Simulation summary

* AlC$_{2}$Hf (P4/mmm, No. 123), uniaxial strain ∥ [001]: -1.2%: hybrid DFT (HSE06) electronic density of states near the Fermi level (within about 0.2 eV) 0.508 states/eV per atom, average v$_{F}$ 4.837 10⁵ m/s, E(ε) − E(0) 1.921 meV/atom, uniaxial tensile stress (negative in compression) -4.451 GPa